Computed values

[r2SCAN + SOC] RhNiCoCr (Pmmm): m_orb(Cr) for M ∥ a = -0.009 μB, m_orb(Rh) for M ∥ a = 0.049 μB, m_orb(Cr) for M ∥ c = 0.006 μB
[r2SCAN + SOC] GaCo2La (Pmma): μ_orb of La (spins ∥ b) = -0.020 μB, μ_orb of Ga (spins ∥ b) = -0.001 μB, m_orb(La) for M ∥ a = -0.014 μB, m_orb(Ga) for M ∥ a = -0.004 μB
[r²SCAN] VPd5Au2 (Pbam): abs(C_Q) for Au = 88.6 MHz, highest nuclear quadrupole resonance frequency of gold = 44.4 MHz
[r2SCAN + SOC] Cd5OS4 (I-4m2) (remark: The undoped crystal's own electrons and holes change the coefficient by 10 μV/K or more up to 10¹⁸ per cm³ at 900 K, and the second set's often at heavier doping and lower temperature too. Those values hang on the gap, and on giving electrons and holes the same relaxation time. r2SCAN usually makes a gap too narrow. HSE06 gives these bands a gap of 1.73 eV): undoped electrical conductivity over relaxation time at 600 K = 0.00011 ×10¹⁸ per Ω m s